Computed values

At the SevenNet-l3i5 (machine-learned potential) level, Au2Cu3In in P-6m2 shows a mean atomic volume of 16.2 Å³/atom. According to r²SCAN+SOC, GaZn3Zr2 in Pmm2 has a mean atomic volume of 17.0 Å³/atom. At the PBEsol level, CaSnC4N4S4 in C2 shows a mean atomic volume of 17.0 Å³/atom. According to PBEsol, Ga2SbAs in I-42d has a mean atomic volume of 25.4 Å³/atom. According to PBEsol, WTaCN in P-6m2 has a mean atomic volume of 10.5 Å³/atom. At the PBEsol level, GaTi2C in R3m shows a mean atomic volume of 13.4 Å³/atom. According to HSE06, Cd4Co in I4/m has a mean atomic volume of 18.8 Å³/atom. According to HSE06+D3(BJ), Hg3CdO4 in Pm ((010) biaxial strain, ε = +1%) has a mean atomic volume of 15.3 Å³/atom.